{"compound": "WMoSe₂Te₂", "space_group": "P3m1", "system": "neutral Te vacancy (VTe) (site 3 of 4), 36-atom cell, from the pure elements", "method": "rev-vdW-DF2", "energy of formation [eV]": 2.12}
{"compound": "Hf₄TiS₂Se₈", "space_group": "P3m1", "system": "neutral S-on-Hf antisite (SHf) (site 1 of 4), 45-atom cell, from the pure elements", "method": "r2SCAN+D3(BJ)", "energy of formation [eV]": 6.09}
{"compound": "Bi2Sb2Se3Te3", "space_group": "P1", "system": "neutral Se vacancy (next to 2 Bi and 4 Sb), 30-atom cell, from the pure elements", "method": "PBE+D3(BJ)", "energy of formation [eV]": 1.94}
{"compound": "Pt₂Si₃", "space_group": "P6₃/mmc", "system": "neutral Pt-on-Si antisite (PtSi) (6-fold site), 30-atom cell, Si-rich", "method": "DFT-PBEsol", "energy of formation [eV]": 1.86}
{"compound": "Cd₅S₂SeTe₂", "space_group": "Cm", "system": "neutral S vacancy (VS) (site 2 of 2), 30-atom cell, from the pure elements", "method": "DFT-r2SCAN", "energy of formation [eV]": 2.94}
{"compound": "WMoN₂", "space_group": "P3m1", "system": "neutral Mo vacancy (VMo) (site 2 of 2), 32-atom cell, from the pure elements", "method": "SevenNet-0 (machine-learned potential)", "energy of formation [eV]": 0.82}
{"compound": "TiAl3", "space_group": "C2/m", "system": "neutral Ti-on-Al antisite (next to 7 Al and 5 Ti), 24-atom cell, Ti-rich", "method": "PET-OMat-S (machine-learned potential)", "energy of formation [eV]": -0.36}
{"compound": "AlSb (aluminum antimonide)", "space_group": "P3m1", "system": "neutral H interstitial (Hᵢ), under +2.25% of biaxial strain in the (0001) plane, 36-atom cell, Sb-rich", "method": "DFT-PBE", "remark": "doubtful: it includes the strain energy of another functional's geometry", "energy of formation [eV]": 1.39}
{"compound": "ZrS₂ (zirconium(IV) sulfide)", "system": "neutral S-on-Zr antisite (SZr) in a sheet, under -0.75% of biaxial strain in its plane, 36-atom cell, S-rich", "method": "DFT-PBEsol", "energy of formation [eV]": 1.33}
{"compound": "RuCuAl₄", "space_group": "R3̄m", "system": "neutral Ru vacancy (VRu), 24-atom cell, from the pure elements", "method": "DFT-r2SCAN", "energy of formation [eV]": 1.83}
{"compound": "delta3-molybdenum mononitride", "system": "neutral Mo vacancy (VMo) (site 2 of 2), 32-atom cell, N-rich", "method": "DFT-PBEsol", "energy of formation [eV]": 0.20}
{"compound": "Sn₅SiGe₆", "space_group": "P31m", "system": "neutral Ge vacancy (VGe) (site 1 of 3), 36-atom cell, from the pure elements", "method": "revTPSS", "remark": "doubtful: it includes the strain energy of another functional's geometry", "energy of formation [eV]": 1.77}